Computed values

Within DFT-r2SCAN, a Zn atom (bonded to 4 O; 3.38 Å from the defect) at an O vacancy holding one H (charge +1; as H on metal; the missing O was bonded to 1 In, 1 Ga and 2 Zn; nearest metals Ga at 1.9 Å, Zn at 2.0 Å, In at 2.1 Å, Zn at 2.6 Å and Ga at 3.5 Å) in amorphous phase of InGaZnO₄ (270 K/ps quench) (remark: not checked against measurements; a learned potential made the glass; without the cell's charged background, about 0.2 eV higher per unit of positive charge; with the core hole its sign may differ) is found to have an initial-state contribution to the Zn 1s binding energy shift from the average over Zn atoms in the defect-free film of 0.28 eV and an initial-state ΔBE(Zn 1s) vs. the same atom without the defect of -0.03 eV.